| Crystal | Space group | Case | Method | Remark | Result |
|---|---|---|---|---|---|
| NiBaS2 | P4/nmm | uniaxial [110] strain of -1% | PET-MAD-S 1.6 (machine-learned potential) | - | strain energy 0.989 meV/atom; applied uniaxial stress (σ > 0 for tension) -1.483 GPa |
| magnesium metastannate | R32 | - | DFT-PBE | doubtful: it includes the strain energy of another functional's geometry | formation energy from the elements -2.04 eV/atom |
| In4Te2SeS | P3m1 | +4.5% equibiaxial strain in (0001), other strain components zero | PBE+D3(BJ) | - | average nearest-neighbor distance 2.771 Å; shortest center-to-vertex distance in the S coordination polyhedron 2.660 Å; maximum distance from S to its first-shell neighbors 2.660 Å |
| AgBa2Sb | Fm-3m | under biaxial strain of +1% in the (110) plane | DFT-PBE | doubtful: the gap is so narrow that the bands may be inverted | direction-averaged hole mass mh (harmonic mean) 0.208 m0 |
| zinc silicon phosphide | Ama2 | - | PET-MAD-S 1.6 (machine-learned potential) | - | volume 19.0 Å³ per atom |
| HfTaSi2 | Pmmm | - | DFT-PBE | - | density of states within about 0.2 eV of the Fermi energy 0.495 states/eV per atom; mean carrier speed at the Fermi energy 6.006 10⁵ m/s |
| Y5Pb3 | P63/mcm | +2% biaxial strain in the (10-10) plane | PET-OMAD-S (machine-learned potential) | - | volume 29.2 Å³ per atom |
| Hf2Zr5CN6 | Cm | +1.2% biaxial strain in the (001) plane | PET-OMat-S (machine-learned potential) | - | volume 12.3 Å³ per atom |